With HSE06 hybrid DFT, we obtain for tetragonal HgGaS2 (I4/mcm) a softest optical mode frequency at q = 0 (negative if unstable) of -248.7 cm-1.